1. Ba2FeNdO6 (space group Fm-3m): r²SCAN+U bulk modulus B_0 136 GPa
2. VSbO5 (space group P212121): r²SCAN+U bulk modulus B_0 71 GPa
3. Ba2MoO5 (space group Pna21): DFT (r2SCAN) bulk modulus B_0 68 GPa
4. Cr5MgS8 (space group I-4m2): DFT (r2SCAN) bulk modulus B_0 86 GPa
5. Cd3InLiMgS9Zn3 (space group Pm): r²SCAN+rVV10 bulk modulus B_0 45 GPa
6. Na3Ga(HPO4)(PO4)(OH) (space group C2/m): DFT (r2SCAN) bulk modulus B_0 65 GPa
7. Mn6Fe4Ge5Si (space group P1): DFT (r2SCAN) bulk modulus B_0 115 GPa
8. Cd2Cu4MnTi6 (space group I4/mmm): DFT (r2SCAN) bulk modulus B_0 130 GPa
9. InSn4Te2 (space group R-3m): DFT (r2SCAN) bulk modulus B_0 26 GPa
10. Nb2PdS6 (space group C2/m): r²SCAN+rVV10 bulk modulus B_0 47 GPa
11. Ag2AlZr3 (space group P4/mmm): DFT (r2SCAN) bulk modulus B_0 109 GPa
12. AcCo2Si2 (space group Pnma): DFT (r2SCAN) bulk modulus B_0 96 GPa